Crystal  Space group  System  Theory  Remark  Result
amorphous In-Ga-Zn oxide (In:Ga:Zn = 2:1:3)  -  Zn atom (bonded to 5 O; 2.53 Å from the defect) at interstitial H (charge -1; as a hydroxyl; nearest metals In at 2.3 Å, In at 2.5 Å, Zn at 2.5 Å, Zn at 2.6 Å and Zn at 2.7 Å)  LAK on r2SCAN geometries  such values missed their lab check; a learned potential made the glass; metals trap two of the electrons, and in HSE06 such forms are almost never as stable as charge +1  nuclear quadrupole coupling constant C_Q of ⁶⁷Zn 12.6 MHz
(11-20) 4H-SiC with a nitrided SiO2 dielectric  -  Si atom (bonded to 4 O at 1.60 to 1.64 Å; 6.1 Å from the defect's centre; 3.5 Å into the amorphous SiO2 from the other interface) at interstitial H (charge +1; 3.1 Å into the amorphous SiO2 from the interface) in a stack  DFT-HSE06  one small model of the interface  silicon partial atomic charge (IAO scheme, ground state) 1.86 e
amorphous GeSe2  -  reaction Ge-Se + HCl → Ge-Cl + H-Se of one molecule with one Ge-Se bond, at one 2.5 Å bond picked for a low transition state, with the attacked Ge bonded to 3 Se, and the leaving Se to 2 Ge at an angle of 93° to the bond  rev-vdW-DF2 on r2SCAN+rVV10 geometries  the same calculation in r2SCAN+rVV10 missed its lab check on reaction energies; a learned potential made the glass  E(product) − E(empty glass) − E(free molecule) -0.08 eV
H-covered 3C-SiC(001)-2×1  -  reaction CH4(g) + H* → CH3* + H2(g) (exchange with a surface group; the two bonds swap partners) at a surface Si atom, 1.52 nm² cell  HSE06-D3(BJ)//r2SCAN+rVV10  not checked against measurements  binding energy before reaction (negative if bound) -0.14 eV; overall reaction energy, from separated reactants to separated products 0.31 eV; reaction energy from separated reactants to adsorbed products, before desorption 0.26 eV; product desorption energy 0.05 eV
distorted, bare (100) slab of cubic TaN  -  Al atom (bonded to 2 C and Cl, and to N of the surface) of intact adsorbed AlMe2Cl, adsorbed at an areal density of 0.65/nm²  r2SCAN ΔSCF on r2SCAN+rVV10 geometries  its lab check passed, but had no case like this; the thin slab distorts; the surface is metastable, as it has a lower form; the slab is probably too thin, so it may be 0.4 eV off; its calibration, in a metal, may not carry over  Al 2p3/2 core-level binding energy (CLBE, Fermi-level reference, aligned to one measured peak) 74.23 eV
amorphous In-Zn-O with In:Zn = 1:2  -  O atom (bonded to 2 In and 2 Zn; 3.33 Å from the defect) at interstitial H (charge -1; as H on metal; nearest metals Zn at 1.6 Å, Zn at 1.9 Å, In at 2.2 Å, Zn at 3.0 Å and In at 3.4 Å)  DFT-r2SCAN  such values missed their lab check; a learned potential made the glass; usually not the lowest form at this charge  ¹⁷O C_Q 2.49 MHz; EFG asymmetry parameter η 0.84
gas-phase dissociative ionization e⁻ + TaCl3(NMe2) → TaCl2(NMe2)⁺ + Cl + 2 e⁻  -  -  CCSD(T)//ωB97X-D3(BJ)  not checked against measurements  minimum energy thermochemically required for the reaction at 0 K 10.99 eV
(1-100) GaN capped with SiO2  -  O atom (bonded to 1 Si at 1.58 Å and 1 Ga at 1.79 Å with an angle of 124°; 4.6 Å from the defect's centre; 0.6 Å into the amorphous SiO2 from the interface) at an O vacancy (charge 0; 1.4 Å into the amorphous SiO2 from the interface) in a stack  r2SCAN ΔSCF on HSE06 geometries  atoms' shifts narrowly missed their lab check; one small model of the interface  O 1s chemical shift relative to the same atom in the absence of the defect -0.07 eV
thermal ALD of W on W(110) from WCl6, then CH3CH(CH3)OH  -  doses: 10 Pa for 2 s then 100 Pa for 10 s, with 5 s purges  a mean-field microkinetic model on rev-vdW-DF2 (worse than guessing on published processes)  this model missed its lab check; no growth of W, with solid WCl3 favoured; that may be false, as this functional puts deposition too far uphill  net W deposition per ALD cycle at 200 °C 0.00 atoms/nm²
Al3Pt2  P-3m1  free-standing wire, 1.18 nm across and running along [2-1-10],, 29 atoms/cell, cell formula Al17Pt12, 300 K, I ∥ wire axis  DFT-r2SCAN  not checked against measurements; partly reconstructed from the ideal cut  ballistic conductance at E − EF = -0.2 eV 5.75 G₀; ballistic conductance at E − EF = -0.1 eV 5.98 G₀; ballistic conductance at E − EF = +0.1 eV 5.63 G₀; ballistic conductance at E − EF = +0.2 eV 5.32 G₀
rutile GeO2  P42/mnm  Os on Ge's site, charge 0, spin 1, about D2h symmetry, nucleus: O with 3 Ge at 1.86 to 1.93 Å, 3.47 Å from the atom with the most spin, mean of 4 alike  DD-PBE0 on HSE06 geometries  -  ¹⁷O isotropic hyperfine coupling constant -1.39 MHz; anisotropic ¹⁷O hyperfine coupling constant b (A∥ = a + 2b) -0.30 MHz; quadrupolar coupling constant χ of oxygen-17 8.00 MHz; atomic spin population (Voronoi partitioning) 0.001 electrons
amorphous In-Ga-O with In:Ga = 2:1  -  O atom (neighbours Ga at 1.95 Å (which has 4 O), In at 2.23 Å (6 O), In at 2.24 Å (5 O), In at 2.35 Å (6 O); 2.42 Å from the defect) at an O vacancy (charge 0; the missing O was bonded to 2 In and 1 Ga; nearest metals In at 1.9 Å, In at 2.1 Å, Ga at 2.2 Å, In at 3.6 Å and In at 3.6 Å)  r2SCAN with half a core hole  such values missed their lab check; a learned potential made the glass; it may ionize in a larger cell  O K-edge onset energy relative to that of the same atom in the defect-free cell -0.75 eV; O K-edge absorption centroid shift relative to the same atom without the defect -0.39 eV
wurtzite beryllium oxide  P63mc  Hf_i diffusion, path: the lowest for long-range travel within one plane, charge +4  DFT-r2SCAN  not checked against measurements  Em 2.13 eV
Cl-covered GaAs(110) at a coverage of 13.3 Cl atoms/nm², starting from the clean surface  -  A = 1.35 nm² per surface cell  HSE06//r2SCAN+rVV10  a rebuilt layer, which a real surface needn't reach; r2SCAN+rVV10 missed its lab check on level shifts  vacuum-level shift ΔE_vac from the unmodified surface, with the slab-interior potential as reference 1.54 eV
substitutional H impurity at a lattice site 1.8 Å beneath the (100) surface of Cu  -  H at the vacancy edge, cost of creating the vacancy included  RPBE on rescaled rev-vdW-DF2 geometries  the same calculation in rev-vdW-DF2 missed its lab check on pure metals  defect formation energy of substitutional H at Cu site, referenced to gaseous ½ H2 and elemental solid Cu 0.62 eV; E_segr from a like site at 5.4 Å depth to this site (negative if exothermic) -0.66 eV
corundum (alumina)  -  nearest-neighbor Ca_Al–C_Al pair, net charge 0 e  DFT-r2SCAN  such values missed their lab check  initial-state shift in O 1s core-electron binding energy (ΔCEBE) from its perfect-crystal value, for a single atom 3.7 Å from the defect center -1.06 eV
bare Ag(111)  -  ordered monolayer of the carboxylic acid C3H6O2 (R-COOH → RCOO* + ½ H2, R = ethyl), 3.97 molecules per nm², 2 per cell  rev-vdW-DF2  not checked against measurements  SAM formation energy per molecule vs the unfunctionalized surface and gas-phase precursor (negative if exothermic) -0.39 eV; reaction energy per unit area relative to the uncoated surface and gas-phase molecules (negative = favorable) -1.5 eV/nm²; WF of the uncoated surface 4.79 eV
reaction Ni(dmap)2* → Ni(CH3N(CH3)CH2C(CH3)O)(dmap)* + H* on Al/Ni-terminated NiAl(110) precovered with 7.3 CH3 per nm²  -  1.64 nm² cell, dmap: 1-dimethylamino-2-propoxide  rev-vdW-DF2  -  TS C···H distance (bond cleavage) 2.00 Å; imaginary frequency of the transition state (magnitude, rigid slab) 170 cm^-1; net adsorbate charge at the transition state from Bader analysis 0.13 e; ZPE(TS) − ZPE(reactant state) -0.21 eV
transfer of one iodine atom from AlI3* to the surface, leaving AlI2*, on Al/Rh-terminated RhAl(110) at an initial coverage of 15.8 Al* per nm²  -  lateral cell area: 1.01 nm²  rev-vdW-DF2  this method missed its lab check on clean surfaces' barriers; the surface itself rearranges  activation energy from the adsorbed reactant 0.15 eV; apparent activation energy relative to the gas-phase reactant -2.27 eV
amorphous InGaZnO4 with 6.9 OH/nm²  -  band of the rock of CH2 bonded to C and N (mixed with the rock of CH3 bonded to C; the lower in wavenumber of 2 such; 2 modes per cell) at the reacting site before the step O-SiH2(NEt2)* + H2O → O-SiH2(OH)* + HNEt2 (earlier: SiH2(NEt2)2 binds at O-H and loses NEt2 as HNEt2), A_cell = 1.2 nm²  r2SCAN+rVV10  not checked against measurements; one small patch, and a learned potential made the glass  IR band intensity per simulation cell (electric field along the surface normal) 1.9 km/mol
the aqueous cleavage of the Si-N bond of Si(NHSiH3)2(NH2)-NHSiH3 (a cluster model of silicon nitride) by H2PO4⁻  -  3 further explicit waters, etchant at 1 mol/L, associative path  B3LYP-D4/C-PCM  this method missed its lab check; ωB97M-V's Si-N barriers are far below those from measured etch rates  G(top) − G(bottom) at 25 °C for the two points that set the ωB97M-V barrier 41.5 kJ/mol
V_Ge near the interface of SiO2 on strain-relaxed Si0.25Ge0.75(001)  -  4.7 Å deep on the Si0.25Ge0.75 side of interface 2, site with 3 Ge and 1 Si bonds, EF = E_VBM(Si0.25Ge0.75), μ from Ge  DFT-r2SCAN  one site in one model; includes a wider rearrangement of the stack; not converged with the cell's size; a broken-symmetry spin state; not checked against measurements  defect formation energy in charge state -2 3.47 eV
0.25 ML O(fcc)/Ir(111)-(2×2)  -  C atom (bonded to 2 H, N and C) of intact adsorbed HNEtMe, adsorbed at an areal density of 0.98/nm²  RPBE ΔSCF on r2SCAN+rVV10 geometries  not checked against measurements  core-level C 1s binding-energy shift (relative to C bonded to 2 H, N and C in gaseous HNEtMe, after adding the adsorbate-free surface's work function) -0.53 eV
excess Mg atom in non-crystalline Ru70Ta30  -  inserted into the largest voids, then relaxed, average over sites  DFT-r2SCAN  not checked against measurements; a learned potential made the glass  E_sol vs. bulk Mg 0.67 eV